First-principles data

- amorphous InGaZnO$_4$ quenched at 3 K/ps, O atom (neighbours Ga at 1.88 Å (which has 5 O), Zn at 1.97 Å (4 O), Zn at 2.12 Å (4 O), Zn at 2.13 Å (4 O)), defect-free quenched configuration #1, spectral broadening 1 eV, measured ZnO peak used as the energy calibration standard: LAK with a full core hole on r2SCAN geometries (remark: not checked against measurements; a learned potential made the glass) peak cross-section of the O K-edge absorption (1st of 4 peaks) 1.39 Mb, peak cross-section of the O K-edge absorption (2nd of 4 peaks) 0.79 Mb, peak cross-section of the O K-edge absorption (3rd of 4 peaks) 0.50 Mb, peak cross-section of the O K-edge absorption (4th of 4 peaks) 0.39 Mb